| Formula | Symmetry | Case | Functional | Remark | Result | expt. |
|---|---|---|---|---|---|---|
| WSSe | P3m1 | sheet, 1 layer | r²SCAN+D3(BJ) | doubtful | ionization potential 5.97 eV | - |
| Al3 Co1 Ir1 Pt1(110) | P4mm | d_slab = 8.1 Å | DFT (PBEsol) | - | calculated band gap 0.00 eV | - |
| Al3GaAs4 | P-43m | - | HSE06@PBE | - | calculated band gap 1.87 eV | Ga0.25Al0.75As (alloy, F-43m): band gap = 2.0 eV (300 K, indirect, Schottky barrier photoresponse) |
| fluorite-type nickel disilicide | - | bismuth substituting for silicon, doped with 25% bismuth | DFT (r2SCAN) | - | density of states within about 0.4 eV of the Fermi level 0.385 states/eV per atom | - |
| Cu3 Li1 | I4/mmm | neutral copper vacancy (site 2 of 2), Li-rich case, periodic cell with 32 atoms | DFT (r2SCAN) | - | formation energy 0.95 eV | - |
| sodium carbide(110) | I4₁/acd | d_slab = 7.1 Å | DFT (PBEsol) | - | mean distance to the nearest neighbour 1.887 Å; distance between the film's outermost nuclei 5.710 Å; shortest distance between two atoms 1.261 Å | - |
| YGaO3 | R32 | - | DFT (PBEsol) | - | mean electronic relative permittivity 4.436; long-wavelength refractive index (mean over directions) 2.106; birefringence (extraordinary less ordinary index) -0.080 | - |
| Bi1 S2 Sb1 Se1 | - | nanosheet | DFT (PBE) | - | formation energy -0.29 eV per atom | - |